{"compound": "α-In2Se3-type AlGaSe3 monolayer ordered Se-Al-Se-Ga-Se upward", "system": "relaxed from a polar start, fourfold metal below and sixfold above", "method": "PBEsol", "remark": "not checked against measurements; another form is lower than the polar one", "unit-cell parameter [Å]": 3.763, "distance between the top and bottom atomic planes [Å]": 6.29, "middle-anion height above the mean metal plane [Å]": 0.355, "out-of-plane dipole moment per unit area P_2D (positive upward) [pC/m]": -11.46, "electrostatic potential difference (top vacuum minus bottom vacuum) [V]": -1.294}
{"compound": "bare hexagonal La2O3(0001) surface", "system": "surface O atom (bonded to 4 La; 1.3 Å below the adsorbate-free surface's top heavy atom; one of 2 alike) beside reacted Si2Cl6 (split into Cl4Si2 (on La and O) and 2 × Cl (on La)), coverage 0.83 per nm²", "method": "r²SCAN ΔSCF on r²SCAN+rVV10 geometries", "remark": "its lab check passed, but had no case like this; other products may be lower; a little less sure, as it converged slowly", "O 1s core ionization energy (relative to the vacuum level of the surface with no adsorbate, calibrated using one experimental peak) [eV]": 532.91}
{"compound": "In-Zn-O in the amorphous phase (In:Zn at. ratio 1:2)", "system": "Zn atom (bonded to 5 O at 1.95 to 2.46 Å), defect-free, quenched sample 4", "method": "r²SCAN with semicore states", "remark": "such values missed their lab check; a learned potential made the glass", "⁶⁷Zn C_Q [MHz]": -17.0}
{"compound": "ordered Hf0.5Zr0.5O2", "space_group": "Pc", "system": "La at the Hf position neighboring C at the O position (La_Hf–C_O), polar orthorhombic phase, Hf and Zr in alternate (001) planes, charge +1, on the O site with 2 Hf at 2.12 to 2.24 Å and 2 Zr at 2.15 to 2.26 Å, atom: Zr with 6 O at 2.04 to 2.22 Å and 1 C at 2.36 Å, 2.4 Å from the defect", "method": "r²SCAN", "net Bader charge on Zr in the ground state [e]": 2.56, "change in Zr Bader charge relative to the perfect crystal [e]": -0.11}
{"compound": "half-reaction [TeOF(OH)4]⁻(aq) + 2 H⁺(aq) + 2 e⁻ → [TeOF(OH)2]⁻(aq) + 2 H2O", "method": "LC-ωPBE-D3(BJ)/SMD//B3LYP-D4 with no outer waters", "remark": "the same calculation in ωB97M-V/SMD missed its lab check; the method's mean absolute error on like measurements is 0.44 V", "standard electrode potential relative to the standard hydrogen electrode (SHE) [V]": 1.01}
{"compound": "second transition state of Ge-Ge bond rupture in Ge(GeH3)(OH)2-GeH3, modelling germanium, by HF2⁻(aq)", "system": "no further explicit waters, etchant at 1 mol/L, associative path; at this point: Ge-Ge breaks", "method": "ωB97M-V/SMD//B3LYP-D4", "remark": "the vibrations don't confirm a saddle", "Wiberg bond order (WBO) of the germanium–germanium bond to the leaving group": 0.05, "IAO charge on the central Ge atom [e]": 1.39, "partial charge on the leaving germanium from intrinsic atomic orbital analysis [e]": -0.40}
{"compound": "clean Si0.5Ge0.5(001)-2×1", "system": "gain peak (mostly the antisymmetric deformation of CH3 bonded to Si) in the infrared difference spectrum (after less before, reacting groups only, field normal to the surface, 20 cm-1 line width) of the step SiH3CH3(g) → SiH2CH3* + H* (at the two atoms of one dimer (bare Si and bare Si)), 2.5 nm² cell", "method": "r²SCAN+rVV10", "remark": "the product may have lower forms", "vibrational frequency in the harmonic approximation [cm^-1]": 1441}
{"compound": "diamond cubic Si", "space_group": "Fd-3m", "system": "substitutional Ge impurity neighboring a substitutional Au impurity (Ge_Si–Au_Si), charge 0, spin 3/2, about C3v symmetry, nucleus: Au with 3 Si at 2.42 Å and 1 Ge at 2.52 Å, part of the defect and with the most spin", "method": "DD-PBE0 on HSE06 geometries", "remark": "the ground state is unsure", "N↑ − N↓ in the atom's Voronoi cell [electrons]": 0.500}
{"compound": "GaN(10-10)-supported Zn_4 cluster (bare support)", "system": "lowest form found, unreacted with the surface", "method": "rev-vdW-DF2", "remark": "the same calculation in r2SCAN+rVV10 missed its lab check", "binding energy per atom relative to isolated adatoms (positive = bound) [eV]": 0.07, "reaction energy for cluster(N) → cluster(N−1) + isolated adatom, all adsorbed [eV]": 0.19, "formation energy per atom relative to the bulk metal [eV]": 0.19, "average binding energy per atom of the supported cluster, free-atom reference (positive = bound) [eV]": 0.92, "E_frag (2 + 2 atoms, fragments adsorbed) [eV]": 0.42}
{"compound": "capacitor at V = 0 (film: wurtzite AlN (0001), both electrodes: TiN (111) with Ti termination)", "system": "8 cation planes thick, rock-salt TiN strained to fit the film, abrupt single-domain model, with 2/3 N added for each outermost cation at its top interface, polarized toward the top interface", "method": "TASK on r²SCAN+rVV10 geometries", "remark": "not checked against measurements", "out-of-plane electric field Ez inside the film (negative if antiparallel to P) [MV/cm]": 5.5}
{"compound": "gaseous Si(OH)3(OMe)", "system": "name: trihydroxy(methoxy)silane", "method": "binary-encounter-Bethe (BEB) theory on G0W0 levels//ωB97X-D3(BJ)", "remark": "not checked against measurements", "electron-impact ionisation rate coefficient for Maxwellian electrons at kT = 2 eV [m³/s]": 1.3e-16, "electron-impact ionisation rate coefficient for Maxwellian electrons at kT = 3 eV [m³/s]": 1.4e-15, "electron-impact ionisation rate coefficient for Maxwellian electrons at kT = 5 eV [m³/s]": 1.2e-14, "electron-impact ionisation rate coefficient for Maxwellian electrons at kT = 10 eV [m³/s]": 7.3e-14}
{"compound": "transition state in the aqueous oxidation of the Si-Si bond of SiH(OSiH3)2-SiH3 (a cluster model of silicon's native oxide) by H2O2 with HF", "system": "3 further explicit waters, etchant at 1 mol/L, its parts already together, one-step oxidation; at this point: 2 Si-O bonds form, Si-Si breaks, O-O breaks and 4 H transfers", "method": "ωB97M-V/SMD//B3LYP-D4", "Wiberg bond order (WBO) of the silicon–silicon bond to the leaving group": 0.71, "IAO charge on the central Si atom [e]": 1.33, "partial charge on the leaving silicon from intrinsic atomic orbital analysis [e]": 0.29, "WBI of the forming Si–O bond": 0.51}